Calculated properties

formula	space group	theory	result
Eu2OsH6	Fm-3m	r2SCAN	saturation magnetic polarisation J_s 1.55 T
La15In4Al	P4/mmm	r2SCAN	saturation magnetic polarisation J_s 0.065 T; spin polarization at the Fermi level 14 %
Sr2LaRhO6	P21/c	r2SCAN	saturation magnetic polarisation J_s 0.16 T; spin polarization at the Fermi level -100 %
Cs3PbU3Se8	R-3m	r2SCAN+rVV10	saturation magnetic polarisation J_s 0.15 T; spin polarization at the Fermi level 100 %
Ag2PbPuCl8	P-1	r2SCAN+rVV10	saturation magnetic polarisation J_s 0.14 T
C18H16CoN6O2S2	P-1	r2SCAN+rVV10	saturation magnetic polarisation J_s 0.076 T
V2Pd8Cu	C2/m	r2SCAN	saturation magnetic polarisation J_s 0.26 T; spin polarization at the Fermi level 39 %
Mn3Ni4Ga	I4/mmm	r2SCAN	saturation magnetic polarisation J_s 1.69 T; spin polarization at the Fermi level -12 %
PuSn2F8	C2/m	r2SCAN+rVV10	saturation magnetic polarisation J_s 0.26 T
Rb2KUCl6	C2/m	r2SCAN+U	saturation magnetic polarisation J_s 0.099 T
Fe3Ge2O8	P21/c	r2SCAN+U	saturation magnetic polarisation J_s 0.32 T
TlGaUCl6	P-31c	r2SCAN+U	saturation magnetic polarisation J_s 0.075 T
Fe5Cr(PO4)6	R3	r2SCAN+U	saturation magnetic polarisation J_s 0.055 T
CoGe2	Pnnm	r2SCAN	saturation magnetic polarisation J_s 0.24 T; spin polarization at the Fermi level 26 %
BaSr3Ir2	C2/m	r2SCAN+rVV10	saturation magnetic polarisation J_s 0.003 T; spin polarization at the Fermi level 9 %
Rb4NpPu3Te8	R-3m	r2SCAN+rVV10	saturation magnetic polarisation J_s 0.36 T
MnCl4	P2/c	r2SCAN+U+rVV10	saturation magnetic polarisation J_s 0.31 T
Na3PaPu2Se6	C2/m	r2SCAN+rVV10	saturation magnetic polarisation J_s 0.44 T; spin polarization at the Fermi level 100 %
Gd3NSe3	Pnma	r2SCAN	saturation magnetic polarisation J_s 0.49 T
KNp2S4	P2/m	r2SCAN+rVV10	saturation magnetic polarisation J_s 0.39 T; spin polarization at the Fermi level 100 %
CsU(PO4)2	C2/m	r2SCAN+U	saturation magnetic polarisation J_s 0.052 T
Hf2NbCo	P4/mmm	r2SCAN	saturation magnetic polarisation J_s 0.14 T; spin polarization at the Fermi level 2 %
Na3Fe2Br8	C2/m	r2SCAN+U+rVV10	saturation magnetic polarisation J_s 0.28 T; spin polarization at the Fermi level -100 %
LiCuSbO4	Imma	r2SCAN+U	saturation magnetic polarisation J_s 0.15 T
RbLiPuS3	P21/m	r2SCAN+rVV10	saturation magnetic polarisation J_s 0.30 T
Eu3Ga2P4	C2/c	r2SCAN	saturation magnetic polarisation J_s 1.16 T; spin polarization at the Fermi level 100 %
In2CrTe4	P-3m1	r2SCAN+rVV10	saturation magnetic polarisation J_s 0.20 T; spin polarization at the Fermi level 67 %
Ba2CaBi2CuF14	C2/c	r2SCAN+U	saturation magnetic polarisation J_s 0.037 T
KLiCrSe3	P21/m	r2SCAN	saturation magnetic polarisation J_s 0.20 T; spin polarization at the Fermi level 38 %
SrNiPdO4	Imma	r2SCAN+U	saturation magnetic polarisation J_s 0.26 T
Cr2Pt8P	P4/mmm	r2SCAN	saturation magnetic polarisation J_s 0.43 T; spin polarization at the Fermi level 53 %
KBaMnCl5	C2/c	r2SCAN+U+rVV10	saturation magnetic polarisation J_s 0.22 T